N diffusion along the coincidence interface of Cu(111) with N-terminated WC-type TaN(0001), 4:3 coincidence cell, rotation angle 30°, TaN strained by -0.6% and -0.6% by r2SCAN meta-GGA (remark: this method missed its lab check; an idealized interface) -> E_m of interstitial N along [1̄01] 1.13 eV, E_m of interstitial N along [12̄1] 1.13 eV